Simulation summary

Within r2SCAN meta-GGA, Ta_Ni at the (112) APB in cubic nickel monoaluminide (Pm-3m, no. 221) (with a shift of 1/2[11-1]) is found to have a Q_Bader(Ta), site nearest the fault plane of -0.66 e, a dNN(Ta), site closest to fault plane of 2.516 Å, a tantalum Bader net charge away from the fault (bulk-like site) of -1.59 e, a dNN(Ta) far from the fault of 2.599 Å and a defect relaxation volume away from the fault, in the bulk-like region of 12.0 Å³.
Within r²SCAN on r²SCAN+rVV10 geometries, a Ta atom (bonded to 5 O, and to O of the surface) of intact adsorbed Ta(OEt)5 on (101) surface of α-cristobalite SiO₂ with a single-silanol density of 4.9 nm⁻² (coverage 0.61 per nm²) is found to have a ground-state QTAIM charge of Ta of 2.92 e, a Q_Bader of Ta (final state, incl. core-hole charge) of 2.78 e and a Bader electron gain ΔN of the adsorbate in response to core ionization (overestimates the transferred charge) of 0.11.
Within r2SCAN meta-GGA, a Ta atom (bonded to 4 N at 2.14 to 2.27 Å; 0.3 Å outside the electrode's outer plane) in a stack of amorphous HfO₂ sandwiched between TaN(001) electrodes (remark: one small model of the interface) is found to have a ground-state QTAIM charge of Ta of 1.16 e.
Within r2SCAN meta-GGA, Ta_Al at the (110) APB in cubic ruthenium aluminide (Pm-3m, no. 221) (with a shift of 1/2[1-11], after sliding sideways from the ideal structure) is found to have a Q_Bader(Ta), site nearest the fault plane of 1.26 e, a dNN(Ta), site closest to fault plane of 2.564 Å, a dNN(Ta) far from the fault of 2.622 Å and a defect relaxation volume away from the fault, in the bulk-like region of 5.2 Å³.
A surface Ta atom (bonded to 5 N, and to I of the adsorbate; 0.6 Å below the adsorbate-free surface's top heavy atom; one of 2 alike) beside reacted SiH2I2 (split into H2ISi (on Ta) and I (on Ta)) on clean c-TaN(100) with a distorted structure (coverage 0.65 per nm²) was studied in r²SCAN on r²SCAN+rVV10 geometries (remark: the thin slab distorts; the surface is metastable, as it has a lower form; other products may be lower), where its ground-state QTAIM charge of Ta equals 1.84 e, its Q_Bader of Ta (final state, incl. core-hole charge) equals 1.33 e and its range of initial-state Ta 4f7/2 core-level shifts among like atoms (max − min) equals 0.08 eV.
A Ta substitutional on Co in cubic cobalt disilicide (Fm-3m, no. 225) was studied in r2SCAN meta-GGA, where its QTAIM atomic charge q(Ta) equals 0.73 e, its magnetic moment on the Ta atom equals 0.0 μB, its Ω_rel equals 12.4 Å³, its d_min(Ta-Si) equals 2.43 Å and its d_min(Ta-Co) equals 3.14 Å.
Within r2SCAN meta-GGA, tantalum on the ruthenium sublattice at the γus configuration for (10-10) slip by 1/3[-12-10] in hexagonal ruthenium (P6₃/mmc, no. 194) is found to have a Q_Bader(Ta), site nearest the fault plane of 1.41 e, a dNN(Ta), site closest to fault plane of 2.55 Å, a tantalum Bader net charge away from the fault (bulk-like site) of 1.40 e, a dNN(Ta) far from the fault of 2.672 Å and a defect relaxation volume away from the fault, in the bulk-like region of 4.2 Å³.